Task: estimate the HSE06-D3//r²SCAN+rVV10 result for SiH3(NMe2) adsorbed on hydroxylated monoclinic ZrO2(-111), with 2.3 terminal OH, 2.3 bridging OH and 2.3 H2O per nm² (adsorbed as the whole molecule, 0.75 per square nanometre) (remark: not checked against measurements).
Answer: adsorption energy (negative if bound) -1.22 eV

Q: What does rev-vdW-DF2//r²SCAN+rVV10 give for ClF3 adsorbed on hydroxylated monoclinic HfO2(001), with 7.6 bridging OH per nm² (coverage 0.95 per nm², intact) (remark: not checked against measurements; partly dissociated, with a bond stretched by over 18%; at best metastable, as a reacted form is lower in r2SCAN+rVV10)?
A: The adsorption energy (negative if bound) is -1.14 eV.

Q: What does RPBE//rev-vdW-DF2 give for Rh(acac)(cod) adsorbed on Rh(111) precovered with 23.5 B per nm² (1.57 nm² cell, acac: acetylacetonate, cod: 1,5-cyclooctadiene) (remark: the same calculation in rev-vdW-DF2 missed its lab check on clean surfaces; the surface itself rearranges; an adsorbed state may be short-lived; the layer has a lower arrangement that the search missed; the search may have missed a lower arrangement of the layer)?
A: The adsorption energy (negative if bound) is -0.21 eV.

Task: estimate the ωB97M-V//r²SCAN+rVV10 result for ZnEt2 adsorbed on GaN(10-10), with one OH on each top Ga and one H on each top N (adsorbed as the whole molecule, 1.01 per square nanometre) (remark: not checked against measurements).
Answer: adsorption energy (negative if bound) -1.02 eV

Task: estimate the r²SCAN+rVV10//rev-vdW-DF2 result for SiH3CH3 on Si-precovered (8.9 nm⁻²), Si-terminated Mo3Si(110) (periodic surface cell of 1.35 square nanometres) (remark: the same calculation in rev-vdW-DF2 missed its lab check on clean surfaces).
Answer: adsorption energy (negative if bound) -0.36 eV

Q: What does r²SCAN+rVV10//rev-vdW-DF2 give for N2 adsorbed on Ru(0001) precovered with trimethylenemethane at 2.9 per nm² (1.02 nm² cell, tmm: trimethylenemethane) (remark: the same calculation in rev-vdW-DF2 missed its lab check on clean surfaces)?
A: The adsorption energy (negative if bound) is -0.57 eV and the change in adsorption energy from the clean surface (positive if weaker) is 0.27 eV.

Q: What does RPBE//rev-vdW-DF2 give for Si2H6 adsorbed on Si-terminated PtSi(011) (axes b < a < c) precovered with 3.8 CH2CHCH2 per nm² (periodic surface cell of 1.58 square nanometres) (remark: the same calculation in rev-vdW-DF2 missed its lab check on clean surfaces)?
A: The adsorption energy (negative if bound) is 0.30 eV and the change in adsorption energy from the clean surface (positive if weaker) is 0.08 eV.

Task: estimate the rev-vdW-DF2 result for SiH2Cl2 adsorbed on bare ZrN(100) (coverage 0.73 per nm², intact) (remark: the same calculation in r2SCAN+rVV10 missed its lab check; at best metastable, as a reacted form is lower in r2SCAN+rVV10).
Answer: adsorption energy (negative if bound) -2.11 eV

Task: estimate the ωB97M-V//r²SCAN+rVV10 result for trisilylamine adsorbed on chlorinated rutile TiO2(110), with 2.6 terminal Cl and 2.6 bridging Cl per nm² (adsorbed as the whole molecule, 0.87 per square nanometre) (remark: not checked against measurements; depends on the slab's thickness; at best metastable, as a reacted form is lower in r2SCAN+rVV10).
Answer: adsorption energy (negative if bound) -1.07 eV

Task: estimate the rev-vdW-DF2 result for AlH2(Me-amd) adsorbed on Al-terminated Ni2Al3(10-11) (Me-amd: N,N'-dimethylacetamidinate) (remark: this method missed its lab check).
Answer: adsorption energy (negative if bound) -2.91 eV and formation energy (against Al(s), CH4(g), NH3(g) and H2(g)) 1.19 eV

Task: estimate the optB88-vdW//rev-vdW-DF2 result for CH3 on the (110) surface of molybdenum precovered with 2.9 (CH3)3CN species per nm² (periodic surface cell of 1.75 square nanometres) (remark: the same calculation in rev-vdW-DF2 missed its lab check on clean surfaces).
Answer: adsorption energy (negative if bound) -2.47 eV

Q: What does r²SCAN+rVV10//rev-vdW-DF2 give for CH3C(O)CHCCH2 adsorbed on the Al/Ru termination of RuAl(110) (remark: the same calculation in rev-vdW-DF2 missed its lab check; the slab's lower magnetic state isn't used)?
A: The adsorption energy (negative if bound) is -3.69 eV and the formation energy (against CH4(g), H2O(g) and H2(g)) is 4.42 eV.